Calculated properties

Task: estimate the CCSD(T)//ωB97X-D3(BJ) result for the gas-phase dissociative ionization e⁻ + TiCpMe → TiMe⁺ + Cp + 2 e⁻ (remark: not checked against measurements).
Answer: Eth (thermochemical, 0 K) 11.04 eV

Q: What does r²SCAN-D4//ωB97X-D3(BJ) give for the gas-phase dissociative ionization e⁻ + Mo(tBu)F5 → MoF5 + tBu⁺ + 2 e⁻ (remark: not checked against measurements)?
A: The Eth (thermochemical, 0 K) is 7.88 eV.